First-principles data

compound	system	functional	remark	minimum Cl-Ta distance from the solute [Å]	minimum Cl-Si distance from the solute [Å]	minimum Cl-Ti distance from the solute [Å]	Cl solute charge from Bader analysis [e]	Voronoi polyhedral volume of the Cl solute atom [Å3]
Cl substituting for Ti at the coincidence interface of C54 TiSi2(001) with bcc Ta(110)	most stable site, one solute atom per 1.18 nm², matched at 6:15 surface cells, rotated by 10.7°, Ta strained by 1.6% and 0.2%, with a the shortest axis and c the longest	DFT-r2SCAN	an idealized interface, with no sites tried inside the Ta	2.42	2.92	3.17	-0.81	17.9